Simulation summary

| Formula | Symmetry | System | Functional | Remark | Result | observed |
|---|---|---|---|---|---|---|
| zinc blende ZnSe | F-43m | point defect Pb(Zn), 12.5% Pb-doped | HSE06 | - | calculated largest energy gap near the Fermi level 0.392 eV; calculated energy gap between occupied and unoccupied states 0.392 eV | undoped ZnSe (F-43m): band gap = 2.58 eV (298 K, direct) |
| orthorhombic MgCaGe | Pnma | (001) surface plane, 12.4 Å thick film | r2SCAN+rVV10 | - | surface formation energy 1.02 J/m2 | - |
| tetragonal SnMoW | I4/mmm | - | r2SCAN+rVV10 | - | N(E) within ~0.4 eV of E_F 0.350 states/eV per atom | - |
| Sr3CaFe4O12 | P4/mmm | Cu substituting for Fe, 1 in 8 | r²SCAN | doubtful | energy of substitution 2.95 eV | - |
| Bi2Sb4STe8 | P1 | - | revM06 | - | calculated largest energy gap near the Fermi level 1.752 eV; calculated energy gap between occupied and unoccupied states 1.752 eV | - |
| Ti2MoMn3 | P4/mmm | (110) surface, 8.3 Å film | PET-OMat-S (machine-learned potential) | - | surface formation energy 2.51 J/m2 | - |
| rhombohedral AuCs5As2 | R-3m | - | r²SCAN | - | formation energy -0.55 eV/atom | - |
| Pd5Mo | - | (10-10) thin film, t_film ≈ 8 Å, surface ∥ parent {11-20}_hex, Ni replacing the outermost Pd | WC | - | workfunction 4.51 eV | - |
| orthorhombic ordered Mo0.25W0.75Pt2 | Immm | - | r²SCAN | - | mass per unit volume 19.85 g/cm^3; average distance from each atom to its closest neighbor 2.609 Å; cell parameter a 4.462 Å; b-axis lattice constant 7.730 Å; unit cell dimension c 10.71 Å; average distance between Mo and its 14 nearest neighbours 2.871 Å | - |
| zinc blende magnesium sulfide | - | neutral point defect S(i), 54-atom simulation cell | SOGGA11 | - | calculated largest energy gap near the Fermi level 2.750 eV; calculated energy gap between occupied and unoccupied states 2.750 eV | - |
| In8Te2Se3S3 | - | two-dimensional crystal | PBEsol | doubtful | ionization energy 5.41 eV | - |
| tetragonal Pt2MnZr | I4/mmm | (100) surface plane, 12.0 Å thick film | HSE06 | doubtful: it includes the strain energy of another functional's geometry | surface formation energy 1.70 J/m2 | - |
| tetragonal SnHgAg2Te4 | I-42m | point defect Cd(Hg), 1/4 substitution | HSE06 | doubtful: it includes the strain energy of another functional's geometry | energy of substitution -0.63 eV | - |
| hexagonal AuLaGe | P-6m2 | point defect As(Ge), 1/12 substitution | r²SCAN | - | N(E) within ~0.4 eV of E_F 0.526 states/eV per atom | - |
| tetragonal In2AgMg9 | P4/mmm | neutral point defect Va(Ag), 48-atom simulation cell | r²SCAN | - | average outward relaxation of the first-neighbor shell around the defect 0.059 Å; max. displacement of host atoms 0.121 Å | - |
| monoclinic Zn3HgSSe3 | Cm | (010) surface plane, 10.0 Å thick film | PET-MAD-S 1.6 (machine-learned potential) | - | surface formation energy 0.37 J/m2 | - |
| Sr2SnO4 | P42/ncm | V substituting for Sn, 1 in 4 | HISS | - | calculated energy gap between occupied and unoccupied states 4.333 eV; M_tot per cell 1 μB; maximum local spin moment 0.850 μB | - |
| hexagonal GaMnLa3S7 | P63 | neutral point defect O(i), 24-atom cell, μ_i = μ_i(pure element) | r2SCAN+rVV10 | not the ground state | formation energy -0.71 eV | - |
| Ni4Cu3Al | Pmm2 | Hg substituting for Al, 1 in 4 | r2SCAN+rVV10+SOC | doubtful: it includes the strain energy of another functional's geometry | energy of substitution 2.12 eV | - |
| HfRu3C | Pm-3m | - | HSE03 | - | N(E) within ~0.4 eV of E_F 0.234 states/eV per atom | - |
| Mg8La | I4/mmm | (110) surface, 6.8 Å film | HSEsol | - | N(E) within ~0.2 eV of E_F 0.425 states/eV per atom | - |
| hexagonal Al2CuPtTi2 | P-6m2 | - | EAM (force field) | - | K_0 94 GPa | - |
| tetragonal AlAgAu14 | P4/mmm | neutral point defect Va(Au) (site 1 of 5), 32-atom cell, μ_i = μ_i(pure element) | SevenNet-0 (machine-learned potential) | - | formation energy 0.27 eV | - |
| monoclinic B4PAs2Sb | Cm | point defect Te(As) (site 1 of 2), 1/12 substitution | LDA | doubtful: it includes the strain energy of another functional's geometry | energy of substitution 2.31 eV | - |